## Si₄GeC₃ (space group Cm), neutral Si on the Ge site (Si_{Ge}), 32-atom cell
DFT-PBE results
average outward displacement of the defect's nearest neighbors: -0.029 Å
largest displacement magnitude among host-lattice atoms: 0.030 Å